First-principles data

formula	symmetry	case	method	remark	result
an O vacancy holding one H in amorphous In2O3	-	mean over sites	DD-PBE0	a learned potential made the glass; not checked against measurements; only 7 of 21 sites gave a value; leaves out levels buried in the valence band, so may be too shallow; some of its traps are shallow in r2SCAN, and may ionise in a larger cell	filled Kohn-Sham defect level relative to the conduction band minimum (charge -1) -0.94 eV
gaseous MoCl4	-	10 Pa in 100 Pa of N2	unimolecular rate theory on PBE0-D3(BJ)	the same calculation in ωB97M-V missed its lab check on main-group rates	log10 of an upper bound on the total one-step unimolecular decomposition rate in s⁻¹ (100 °C) -29.8; log10 of an upper bound on the total one-step unimolecular decomposition rate in s⁻¹ (200 °C) -20.2; log10 of an upper bound on the total one-step unimolecular decomposition rate in s⁻¹ (300 °C) -14.2; log10 of an upper bound on the total one-step unimolecular decomposition rate in s⁻¹ (400 °C) -10.1; temperature at which an upper bound on the total one-step unimolecular decomposition rate reaches 0.01 s⁻¹ 790 °C
oxygen vacancy with incorporated hydrogen near the interface between amorphous Al$_{2}$O$_{3}$ and the amorphous In$_{3}$GaZn$_{2}$O$_{8}$ beneath it	-	2.6 Å into the amorphous In3GaZn2O8 from interface 1	r2SCAN	one site in one model; the passivant doesn't stay bonded at the defect; its depth differs with its charge; this method missed its lab check	O-H bond length (charge state +3) 1.003 Å; harmonic O-H stretch wavenumber (charge state +3) 2937 cm-1; anharmonic O-H stretch wavenumber (charge state +3) 2498 cm-1; harmonic O-D stretch wavenumber (charge state +3) 2138 cm-1; anharmonic O-D stretch wavenumber (charge state +3) 1913 cm-1
amorphous SiO$_{2}$ with 4.1 OH per 100 Å² of surface	-	reaction [C5H13O2Si]* + Mo(CO)6 → [C5H13O2Si]Mo(CO)5* + CO at a full inhibitor layer of trimethoxy(propyl)silane (bound by Si(nPr)(OMe)3 + H* → SiC5H13O2* + CH4O; 2.8 per nm²), 1.45 nm² cell, gas at 10 Pa	transition-state theory on optB88-vdW//r²SCAN+rVV10	not checked against measurements; one patch of a glass that a learned potential made; the slab has a lower form; with estimated vibrations	log10 of the net rate per site in s⁻¹, ignoring competing reactions (150 °C) -12.5; log10 of the net rate per site in s⁻¹, ignoring competing reactions (250 °C) -10.2; log10 of the net rate per site in s⁻¹, ignoring competing reactions (350 °C) -8.6
amorphous Si3N4 with 4.3 NH2 and 4.3 NH per nm²	-	reaction N-[C2H6ClSi]* + MoO2Cl2 → N-MoOCl2(O[C2H6ClSi])* at a full inhibitor layer of dichlorodimethylsilane (bound by SiMe2Cl2 + H* → SiC2H6Cl* + HCl; 2.6 per nm²), less one molecule per cell,, 1.16 nm² cell	optB88-vdW//r²SCAN+rVV10	not checked against measurements; its edge-sharing tetrahedra may be unusually reactive; one patch of a glass that a learned potential made; the slab has a lower form	transition-state energy (relative to the separated reactants) 1.29 eV; activation barrier (from the adsorbed state) 2.55 eV; reaction energy (from the separated reactants to the adsorbed products) -0.81 eV
rock salt GaN with Ca on 6.25% of the cation sites and compensating vacancies on 2.08% of the N sites	-	stress-free, one quasi-random Ga45Ca3N47 cell	r²SCAN+rVV10	this method missed its lab check	energy relative to the wurtzite phase 715.7 meV per formula unit
the reaction AlH2(acac)* → AlH(acac)* + H* on Ni(111)	-	acac: acetylacetonate	harmonic transition-state theory on optB88-vdW//rev-vdW-DF2	the same calculation in rev-vdW-DF2 missed its lab check on barriers	log10 of the backward rate constant in s⁻¹ (300 °C, per site at unit coverages) 4.8; log10 of the reaction probability per collision from the gas (300 °C) 0.0
a 4-atom Co cluster on bare ZrN(100)	-	lowest form found, unreacted with the surface	r²SCAN+rVV10	this method missed its lab check	binding energy per atom against isolated adatoms (positive if bound) 0.65 eV; energy to detach one atom as an isolated adatom 1.20 eV; binding energy per atom against free atoms (positive if bound) 3.60 eV; energy to split into adsorbed clusters of 2 and 2 atoms 1.03 eV
the aqueous cleavage of the Al-O bond of Al(OH)2(H2O)-OSi(OH)3 (a cluster model of a silicate of Al) by HO2⁻ (keeping its O-O bond)	-	3 further explicit waters, etchant at 1 mol/L, a path on which the metal first binds the new group	ωB97M-V/C-PCM//B3LYP-D4	this method missed its lab check; includes the metal's uptake of water; the metal may hold too few waters; forms with a further bridge, which can be much lower, were left out	Gibbs energy of the reactant complex relative to the separated reactants (25 °C) -84.3 kJ/mol; Gibbs energy of the first transition state relative to the separated reactants (Al-O forms and 2 H transfers, 25 °C) -26.0 kJ/mol; Gibbs energy of the first intermediate relative to the separated reactants (with the bond whole and a new group other than water on the metal, 25 °C) -81.1 kJ/mol; Gibbs energy of the second transition state relative to the separated reactants (2 H transfers, 25 °C) -15.6 kJ/mol; Gibbs energy of the second intermediate relative to the separated reactants (with the bond whole and a new group other than water on the metal, 25 °C) -37.3 kJ/mol; Gibbs energy of the third transition state relative to the separated reactants (Al-O breaks, 25 °C) -32.9 kJ/mol
the reaction Al(CH3)3* → Al(CH3)2* + CH3* on Al/Ni-terminated NiAl(110) precovered with 12.8 Al per nm²	-	0.94 nm² cell	r²SCAN+rVV10//rev-vdW-DF2	the same calculation in rev-vdW-DF2 missed its lab check on clean surfaces' barriers; no saddle, as the path falls straight to the products; a reactant or product has no intact minimum	energy of the proposed path's top relative to the gas-phase reactant -1.12 eV
non-crystalline In–Ga–Zn oxide with [In]:[Ga]:[Zn] = 5:1:3	-	O atom (bonded to 2 In and 1 Zn; to 3 In and 1 Zn without the defect; 2.45 Å from the defect) at interstitial H (charge -1; as H on metal; nearest metals Zn at 1.7 Å, In at 1.7 Å, Zn at 2.5 Å, In at 3.1 Å and In at 3.3 Å)	HSE06 on r²SCAN geometries	such values missed their lab check; a learned potential made the glass; usually not the lowest form at this charge; the sign means little, as η is near 1	quadrupole coupling C_Q of ¹⁷O 3.60 MHz
the transition state of the gas-phase silylation Hf(CH3O)4 + Si2H6 → Hf(CH3O)3(SiH3) + SiH3OCH3	-	singlet path	ωB97X-D3(BJ)	-	Si-O distance (forming bond) 1.77 Å; Si-O Mayer bond order (forming bond) 0.76
HfCl$_{4}$ on the hydroxylated (001) facet of monoclinic-phase HfO$_{2}$ bearing 7.6 bridging OH nm⁻²	-	coverage 0.95 per nm², intact	r²SCAN+rVV10	partly dissociated, with a bond stretched by over 18%	deformation energy of the surface 1.99 eV; deformation energy of the adsorbate 2.79 eV; interaction energy of the deformed adsorbate and surface -7.64 eV; nonlocal dispersion term of the adsorption energy -0.66 eV; zero-point energy change on adsorption 0.03 eV; highest harmonic wavenumber of the adsorbate 371 cm-1
O vacancy at the 180° domain wall on (010) in polar orthorhombic (Pca2₁) Hf$_{0.5}$Zr$_{0.5}$O$_{2}$	-	with the tetragonal pattern reversed and the polar layers in register, which is locally Pbca, cations ordered in planes that alternate along c, at +1% biaxial strain across the polar axis, charge +2, defect at (0.25, 0.75, 0.25) of the non-polar parent's cell, 3-fold O site, one defect per 53 Å² of wall, wall moving with oxygen crossing the cation plane	LDA on r²SCAN+rVV10 geometries	not checked against measurements; uncorrected for its images' field, which can attract the wall	barrier for the wall to step through the defect (easier direction) 0.955 eV; barrier for the wall to step through the defect (harder direction) 1.083 eV; highest overall climb for the wall to pass the defect (easier direction) 1.112 eV; highest overall climb for the wall to pass the defect (harder direction) 1.113 eV
perovskite SrTiO3 with 2 Ba for Sr in 8 formula units	-	one quasi-random cell, stress-free, space group Cm	r²SCAN+rVV10	not checked against measurements	effective coordination number of Sr 11.9; largest displacement of Sr from its ideal site 0.08 Å; mean bond length of Ti 1.952 Å; shortest bond of Ti 1.878 Å; effective coordination number of Ti 5.8; largest displacement of Ti from its ideal site 0.12 Å
interstitial H in amorphous Ga-Zn oxide (Ga:Zn = 2:1)	-	charge -1, with H bonded to Ga at 1.61 Å, Zn at 2.11 Å, and 2.38 Å from the nearest O	r2SCAN	a learned potential made the glass; this method's wavenumbers just missed their lab check	highest harmonic wavenumber of H 1704 cm-1; Bader charge of H -0.46 e
gaseous ZnBr2	-	name: zinc dibromide	ωB97M-V//ωB97X-D3(BJ)	-	Zn 4s share of the extra electron's orbital in the relaxed anion 54 %; Br 4p share of the extra electron's orbital in the relaxed anion 28 %; share of the extra electron's orbital in the relaxed anion that lies outside the free atoms' occupied shells 16 %; root-mean-square radius of the extra electron's orbital in the relaxed anion 2.2 Å
Cu(111) (clean surface)	-	bis(ethylcyclopentadienyl)ruthenium adsorbed on a full inhibitor layer of pyrrole (bound by pyrrole → C4H4N* + ½ H2; 4.0 per nm²), 1.48 nm² cell	r²SCAN+rVV10	not checked against measurements	molecular adsorption energy (negative if bound) -1.01 eV
MgO	Fm-3m	recoiling O atom, bonded to 6 Mg, 184-atom cell at 0 K, kicked about 3° off [110], 44° from pointing at a bonded neighbour, on a line that passes 0.2 Å from the O atom 3.0 Å ahead	r²SCAN molecular dynamics	this method missed its lab check in oxides	threshold displacement energy (for any lasting damage) 19.7 eV; threshold displacement energy (for a Frenkel pair, not necessarily of the struck atom) 19.7 eV
Σ73 (830)[001] symmetric tilt grain boundary in fcc Al	-	-	r2SCAN	not checked against measurements	work of separation 1.66 J/m²
the aqueous cleavage of the Si-O bond of SiF3-OSiF3 (a cluster model of SiO2) by water	-	3 further explicit waters, in pure water, associative path	ωB97M-V/SMD//B3LYP-D4	this method missed its lab check	electronic energy of the product complex relative to the separated reactants -60.0 kJ/mol
bare Ru(0001)	-	reaction [C2H5O]* + Ru(chd)(CO)3 → [C2H5O]Ru(chd)(CO)2* + CO (Ru(chd)(CO)3 = tricarbonyl(1,3-cyclohexadiene)ruthenium) at a full inhibitor layer of ethanol (bound by EtOH → C2H5O* + ½ H2; 5.7 per nm²), 1.57 nm² cell	r²SCAN+rVV10	-	reacting Ru-O distance at the transition state 2.20 Å; reacting Ru-C distance at the transition state 2.50 Å
first intermediate on the reaction profile for Ge-O bond breaking in water with H$_{3}$PO$_{4}$ as the etchant (GeO$_{2}$ represented by the GeCl$_{3}$-OGeH$_{3}$ cluster)	-	3 further explicit waters, etchant at 1 mol/L, associative path; at this point: adduct	B3LYP-D4/C-PCM	-	Ge-O distance (bond to the leaving group) 1.776 Å
cubic yttrium oxide	-	oxygen vacancy, charge 0, atom: O with 4 Y at 2.25 to 2.34 Å, 4.6 Å from the defect	HSE06 ΔSCF on r²SCAN geometries	such values missed their lab check	core-level O 1s binding-energy shift (relative to the perfect crystal) 0.03 eV